Calculated properties

formula & space group & method & magnetic moment per atom [μB/atom] \\
\hline
tetragonal Zr$_2$Si$_2$AsSe & #129 & r²SCAN & 0.00 \\